Calculated properties

Compound	Symmetry	Functional	Formation energy [eV/atom]
NbAg	Pm-3m	PBE+rVV10L	0.53